Computed values

## CaGe2Ru2 [I4/mmm]
r²SCAN results
density ρ: 7.12 g/cm^3
signed distance to the hull of all other phases (positive above): -78 meV/atom
cohesive energy (E_coh): 5.04 eV per atom
DOS at E_F: 0.38 per eV per atom

## barium chlorate [Fdd2], (010) surface plane
r²SCAN results
surface energy σ: 0.2 J/m²

## Ge3Mg2O8 [C2/m]
HSE06 results
K_HSE06: 162 GPa
elastic shear modulus μ at the HSE06 level: 68 GPa
Young's modulus E from the HSE06 hybrid functional: 179 GPa

## B6Cr2V3 [Cmmm]
r²SCAN results
density ρ: 5.82 g/cm^3
signed distance to the hull of all other phases (positive above): 16 meV/atom
cohesive energy (E_coh): 5.98 eV per atom
DOS at E_F: 0.50 per eV per atom